{"compound": "Ag2MnGeTe4", "space_group": "I-42m, No. 121", "method": "r²SCAN+rVV10", "first moment of the normalized silver partial phonon density of states [1/cm]": 83, "first moment of the normalized manganese partial phonon density of states [1/cm]": 146, "first moment of the normalized germanium partial phonon density of states [1/cm]": 173, "first moment of the normalized tellurium partial phonon density of states [1/cm]": 106}
{"compound": "3R-ZrCl2", "space_group": "R3m", "method": "r²SCAN+rVV10", "first moment of the normalized zirconium partial phonon density of states [1/cm]": 197, "first moment of the normalized chlorine partial phonon density of states [1/cm]": 227}
{"compound": "Cs2MnF6", "space_group": "Fm-3m", "method": "r²SCAN+U", "first moment of the normalized cesium partial phonon density of states [1/cm]": 61, "first moment of the normalized manganese partial phonon density of states [1/cm]": 380, "first moment of the normalized fluorine partial phonon density of states [1/cm]": 297}
{"compound": "V3Zn2N", "space_group": "P4_132, No. 213", "method": "r2SCAN", "first moment of the normalized vanadium partial phonon density of states [1/cm]": 261, "first moment of the normalized zinc partial phonon density of states [1/cm]": 200, "first moment of the normalized nitrogen partial phonon density of states [1/cm]": 555}
{"compound": "ZnV2S4", "space_group": "Ima2, No. 46", "method": "r2SCAN", "first moment of the normalized zinc partial phonon density of states [1/cm]": 152, "first moment of the normalized vanadium partial phonon density of states [1/cm]": 221, "first moment of the normalized sulfur partial phonon density of states [1/cm]": 270}
{"compound": "SrCu2O4", "space_group": "I41/a", "method": "r2SCAN", "first moment of the normalized strontium partial phonon density of states [1/cm]": 147, "first moment of the normalized copper partial phonon density of states [1/cm]": 277, "first moment of the normalized oxygen partial phonon density of states [1/cm]": 449}
{"compound": "CaPtGa2", "space_group": "Cmcm, No. 63", "method": "r2SCAN", "first moment of the normalized calcium partial phonon density of states [1/cm]": 175, "first moment of the normalized platinum partial phonon density of states [1/cm]": 97, "first moment of the normalized gallium partial phonon density of states [1/cm]": 141}
{"compound": "BaIn2P2", "space_group": "P6_3/mmc, No. 194", "method": "r²SCAN+rVV10", "first moment of the normalized barium partial phonon density of states [1/cm]": 90, "first moment of the normalized indium partial phonon density of states [1/cm]": 113, "first moment of the normalized phosphorus partial phonon density of states [1/cm]": 249}